Computed values

harmonic transition-state theory on RPBE//rev-vdW-DF2 gives the reaction Mo(CH3)Cp2Cl* → MoCp2Cl* + CH3* on Mo(110) (remark: the barrier may be far too high, as the path may not begin at the reactant's lowest pose; no saddle was found on the path) a log₁₀ of the forward rate constant k$_{f}$ (s⁻¹) at 200 °C of 8.0, a log₁₀ of the forward rate constant k$_{f}$ (s⁻¹) at 300 °C of 8.8, a log₁₀ of the forward rate constant k$_{f}$ (s⁻¹) at 400 °C of 9.4 and a log₁₀(k_−1/s⁻¹), reverse step, per site with θ = 1 for each reacting adsorbate, T = 300 °C of 5.7.

harmonic transition-state theory on rev-vdW-DF2 gives the reaction Rh(acac)(CO)2* + H* → Rh(CO)2* + Hacac* on Rh(211) (Hacac: acetylacetone (enol), acac: acetylacetonate) (remark: this method missed its lab check on barriers) a log10 of the forward rate constant in site⁻¹ s⁻¹ at 200 °C and unit coverages of 4.8, a log10 of the forward rate constant in site⁻¹ s⁻¹ at 300 °C and unit coverages of 6.3, a log10 of the forward rate constant in site⁻¹ s⁻¹ at 400 °C and unit coverages of 7.3 and a log₁₀(k_−1/s⁻¹), reverse step, per site with θ = 1 for each reacting adsorbate, T = 300 °C of 7.7.

harmonic transition-state theory on r2SCAN+rVV10//rev-vdW-DF2 predicts that CH$_{3}$OH* dissociation into CH$_{2}$OH* and H* on the Si-terminated C49-TiSi$_{2}$(021) surface (a < c < b) (remark: the same calculation in rev-vdW-DF2 missed its lab check on barriers) has a log₁₀ of the forward rate constant k$_{f}$ (s⁻¹) at 200 °C of -0.3, a log₁₀ of the forward rate constant k$_{f}$ (s⁻¹) at 300 °C of 1.7, a log₁₀ of the forward rate constant k$_{f}$ (s⁻¹) at 400 °C of 3.2, a log₁₀(k_−1/s⁻¹), reverse step, per site with θ = 1 for each reacting adsorbate, T = 300 °C of -4.3 and a log10 of the reaction probability per gas-surface collision at 300 °C of -9.6.

harmonic transition-state theory on rev-vdW-DF2 gives the reaction CH2NCH* → CH2N* + CH* on Si-terminated tetragonal WSi2(112) (remark: this method missed its lab check on barriers; the barrier may be too low, as DFT didn't follow the whole path) a log₁₀ of the forward rate constant k$_{f}$ (s⁻¹) at 200 °C of -2.2, a log₁₀ of the forward rate constant k$_{f}$ (s⁻¹) at 300 °C of 0.5 and a log₁₀ of the forward rate constant k$_{f}$ (s⁻¹) at 400 °C of 2.3.

harmonic transition-state theory on optB88-vdW//rev-vdW-DF2 predicts that the reaction Mo(Cp)* → Mo(cyclo[CCHCHCHCH])* + H* on Mo/N-terminated β-Mo2N(001) (remark: the same calculation in rev-vdW-DF2 missed its lab check on barriers) has a log₁₀ of the forward rate constant k$_{f}$ (s⁻¹) at 200 °C of 5.3, a log₁₀ of the forward rate constant k$_{f}$ (s⁻¹) at 300 °C of 6.5, a log₁₀ of the forward rate constant k$_{f}$ (s⁻¹) at 400 °C of 7.4 and a log₁₀(k_−1/s⁻¹), reverse step, per site with θ = 1 for each reacting adsorbate, T = 300 °C of 7.1.

harmonic transition-state theory on RPBE//rev-vdW-DF2 gives the surface reaction RuHCl(CO)$_{3}$(ads) + H(ads) → RuCl(CO)$_{3}$(ads) + H$_{2}$(ads) on Ru(0001) (remark: a ligand is bound by another atom than usual; only an estimate, as no saddle converged) a log10 of the forward rate constant in site⁻¹ s⁻¹ at 200 °C and unit coverages of 7.0, a log10 of the forward rate constant in site⁻¹ s⁻¹ at 300 °C and unit coverages of 8.5 and a log10 of the forward rate constant in site⁻¹ s⁻¹ at 400 °C and unit coverages of 9.5.

harmonic transition-state theory on rev-vdW-DF2 predicts that hydrogen transfer from adsorbed CH$_{3}$CH$_{2}$CH$_{2}$C to the Si-terminated TiSi(210) surface (b < c < a setting) to form adsorbed CH$_{3}$CH$_{2}$CHC (remark: this method missed its lab check on barriers) has a log₁₀ of the forward rate constant k$_{f}$ (s⁻¹) at 200 °C of 8.3, a log₁₀ of the forward rate constant k$_{f}$ (s⁻¹) at 300 °C of 9.2, a log₁₀ of the forward rate constant k$_{f}$ (s⁻¹) at 400 °C of 9.9 and a log₁₀(k_−1/s⁻¹), reverse step, per site with θ = 1 for each reacting adsorbate, T = 300 °C of 10.2.

harmonic transition-state theory on r2SCAN+rVV10//rev-vdW-DF2 predicts that the reaction of adsorbed cyclo[CH(O)CH$_{2}$CHCHCHCHCH$_{2}$CH] with adsorbed O to adsorbed cyclo[C(O)CH$_{2}$CHCHCHCHCH$_{2}$CH] and OH on Cu(111) (remark: the same calculation in rev-vdW-DF2 missed its lab check on barriers) has a log10 of the forward rate constant in site⁻¹ s⁻¹ at 200 °C and unit coverages of -1.3, a log10 of the forward rate constant in site⁻¹ s⁻¹ at 300 °C and unit coverages of 1.4, a log10 of the forward rate constant in site⁻¹ s⁻¹ at 400 °C and unit coverages of 3.3 and a log₁₀(k_−1/s⁻¹), reverse step, per site with θ = 1 for each reacting adsorbate, T = 300 °C of -8.3.

harmonic transition-state theory on r2SCAN+rVV10//rev-vdW-DF2 gives SiC* dissociation to C* and Si* on the Al/Ni termination of NiAl(110) (remark: the same calculation in rev-vdW-DF2 missed its lab check on barriers) a log₁₀ of the forward rate constant k$_{f}$ (s⁻¹) at 200 °C of 4.4, a log₁₀ of the forward rate constant k$_{f}$ (s⁻¹) at 300 °C of 5.8, a log₁₀ of the forward rate constant k$_{f}$ (s⁻¹) at 400 °C of 6.8 and a log₁₀(k_−1/s⁻¹), reverse step, per site with θ = 1 for each reacting adsorbate, T = 300 °C of 4.8.

harmonic transition-state theory on RPBE//rev-vdW-DF2 predicts that the reaction Ir(MeCp)(cod)* → Ir(cyclo[CCH2CH2CHCHCH2CH2CH])(MeCp)* + H* on Ir(111) precovered with 5.6 NH per nm² (1.61 nm² cell, cod: 1,5-cyclooctadiene) (remark: the layer has a lower arrangement that the search missed; the search may have missed a lower arrangement of the layer; may be too fast, as any rise to the separated fragments isn't counted; the reactant is unbound in this method, so this means little) has a log₁₀ of the forward rate constant k$_{f}$ (s⁻¹) at 200 °C of -4.1, a log₁₀ of the forward rate constant k$_{f}$ (s⁻¹) at 300 °C of -1.1 and a log₁₀ of the forward rate constant k$_{f}$ (s⁻¹) at 400 °C of 1.0.

harmonic transition-state theory on RPBE//rev-vdW-DF2 predicts that dissociation of adsorbed TiF$_{2}$ into adsorbed TiF and an adsorbed F atom on Al-terminated γ-TiAl(110) (remark: may include the slab's own magnetism) has a log₁₀ of the forward rate constant k$_{f}$ (s⁻¹) at 200 °C of 1.3, a log₁₀ of the forward rate constant k$_{f}$ (s⁻¹) at 300 °C of 3.4, a log₁₀ of the forward rate constant k$_{f}$ (s⁻¹) at 400 °C of 4.8 and a log₁₀(k_−1/s⁻¹), reverse step, per site with θ = 1 for each reacting adsorbate, T = 300 °C of 8.8.

harmonic transition-state theory on r2SCAN+rVV10//rev-vdW-DF2 gives the reaction Al(CH3)3F* + RhF5* → Al(CH3)2F* + Rh(CH3)F5* on Al/Rh-terminated RhAl(110) (remark: the same calculation in rev-vdW-DF2 missed its lab check on barriers; only an estimate, as no saddle converged; further bonds break past the saddle) a log10 of the forward rate constant in site⁻¹ s⁻¹ at 200 °C and unit coverages of -3.9, a log10 of the forward rate constant in site⁻¹ s⁻¹ at 300 °C and unit coverages of -1.0, a log10 of the forward rate constant in site⁻¹ s⁻¹ at 400 °C and unit coverages of 1.1 and a log₁₀(k_−1/s⁻¹), reverse step, per site with θ = 1 for each reacting adsorbate, T = 300 °C of 5.6.

harmonic transition-state theory on r2SCAN+rVV10//rev-vdW-DF2 gives the reaction SiHI2* → SiHI* + I* on Co/Si-terminated CoSi(100) (remark: the same calculation in rev-vdW-DF2 missed its lab check on barriers; the slab's lower magnetic state isn't used) a log₁₀ of the forward rate constant k$_{f}$ (s⁻¹) at 200 °C of 10.5, a log₁₀ of the forward rate constant k$_{f}$ (s⁻¹) at 300 °C of 10.9 and a log₁₀ of the forward rate constant k$_{f}$ (s⁻¹) at 400 °C of 11.2.

harmonic transition-state theory on optB88-vdW//rev-vdW-DF2 predicts that the reaction C2H4* → 2 CH2* on Si-terminated hexagonal MoSi2(10-11) (remark: the same calculation in rev-vdW-DF2 missed its lab check on barriers; a much lower path may exist) has a log₁₀ of the forward rate constant k$_{f}$ (s⁻¹) at 200 °C of -2.8, a log₁₀ of the forward rate constant k$_{f}$ (s⁻¹) at 300 °C of 0.0, a log₁₀ of the forward rate constant k$_{f}$ (s⁻¹) at 400 °C of 1.9, a log₁₀(k_−1/s⁻¹), reverse step, per site with θ = 1 for each reacting adsorbate, T = 300 °C of -1.7 and a log10 of the reaction probability per gas-surface collision at 300 °C of -5.4.

harmonic transition-state theory on optB88-vdW//rev-vdW-DF2 gives the reaction SiCl4* → SiCl3* + Cl* on Ni/Si-terminated NiSi(111) precovered with 2.6 Si per nm² (1.16 nm² cell) (remark: the same calculation in rev-vdW-DF2 missed its lab check on clean surfaces' barriers; may be too fast, as any rise to the separated fragments isn't counted) a log₁₀ of the forward rate constant k$_{f}$ (s⁻¹) at 200 °C of 5.5, a log₁₀ of the forward rate constant k$_{f}$ (s⁻¹) at 300 °C of 6.7, a log₁₀ of the forward rate constant k$_{f}$ (s⁻¹) at 400 °C of 7.5 and a log10 of the reaction probability per gas-surface collision at 300 °C of -4.7.

harmonic transition-state theory on optB88-vdW//rev-vdW-DF2 gives bond scission in CH$_{2}$C* to give CH$_{2}$* and a carbon adatom on the Si-terminated IrSi(011) facet (axes ordered b < a < c) (remark: the same calculation in rev-vdW-DF2 missed its lab check on barriers; the barrier may be too low, as DFT didn't follow the whole path) a log₁₀ of the forward rate constant k$_{f}$ (s⁻¹) at 200 °C of -7.6, a log₁₀ of the forward rate constant k$_{f}$ (s⁻¹) at 300 °C of -4.0, a log₁₀ of the forward rate constant k$_{f}$ (s⁻¹) at 400 °C of -1.4 and a log₁₀(k_−1/s⁻¹), reverse step, per site with θ = 1 for each reacting adsorbate, T = 300 °C of 6.9.